Computed values

| Formula | Space group | Functional | Remark | ΔE_mix vs. Fm3̄m BaO and Fm3̄m BaSe [meV atom⁻¹] |
|---|---|---|---|---|
| Ba₄SeO₃ | Pm3̄m, No. 221 | SCAN | doubtful: it includes the strain energy of another functional's geometry | 307 |